First-principles data

Calculations on Ba4Nb2WO12 (R-3m) with r2SCAN yield a shear modulus G of 57 GPa and an elastic modulus of 146 GPa. Calculations on In36ReTe17Se18 (P3m1) with r²SCAN+rVV10 yield a net magnetization of 0.00 μB per atom. Calculations on KAlSe2 (I4/mcm) with HSE06 yield a computed lowest direct bandgap of 3.97 eV and a computed band gap including spin-orbit coupling of 3.84 eV. Calculations on a (0001)-oriented BiTa7O19 surface (P-6c2) with r2SCAN yield a ΔE_H* (anion site) of -0.13 eV. Calculations on Zn2Al2O5 (R3m) with r2SCAN yield a depth of the in-gap state of the self-trapped hole of 0.87 eV and a self-trapped hole (STH) binding energy of 0.34 eV. With r2SCAN, we obtain for Lu2ZrO5 (Cmcm) a net magnetization of 0.00 μB per atom. Calculations on Cu2InGaTe2Se2 (C2) with r²SCAN+rVV10 yield a net magnetization of 0.00 μB per atom. Calculations on Ca2V3O8 (C2/m) with HSE06, of the electrons alone, at long wavelengths yield a n of 2.073 and an optical anisotropy Δn of 0.384. With HSE06, we obtain for Cs24Cr7WO28 (P1) a ρ of 4.83 g/cm3 and an E_hull (compound itself excluded from the hull) of 28 meV/atom. Calculations on a (011)-oriented Ba8V2ON8 surface (P-1) with r²SCAN+rVV10 yield a surface energy of 0.67 J/m². With r²SCAN+U+rVV10, we obtain for a (10-10)-oriented Bi2FeO6 surface (P321) a surface energy of 0.96 J/m². With r2SCAN, we obtain for a (101)-oriented Ti6CN2 surface (P4_2/mnm) a surface energy of 2.73 J/m².